First-principles data

We ran DFT-PBEsol on the (010) surface of TiPdSi2 (space group Pmc21) (14.3 Å film) and found that its work function is 4.7 eV. In the lab, Ag (Fm-3m) shows a mean surface energy of 1.14 J/m² (crystal-vapour). We ran SCC-DFTB (tight binding) on the (112̄0) surface of hcp silver (space group P6₃/mmc) (7.2 Å film) and found that its surface formation energy is 1.3 J/m^2. When the (112̄0) surface of CuInSSe (space group P3m1) (4.0 Å film) is calculated with DFT-PBEsol, the ionization potential (IP) is 5.1 eV. When the (100) surface of In3Ga2PAs4 (space group Imm2) (6.3 Å film) is calculated with DFT (LDA), the E_vac − E_CBM is 4.7 eV.